Simulation summary

AlBa₂LiS₄ (P2₁/m) was studied in r2SCAN+rVV10 (remark: without LO-TO splitting), where its maximum zone-center phonon frequency (no LO-TO splitting) equals 471 1/cm.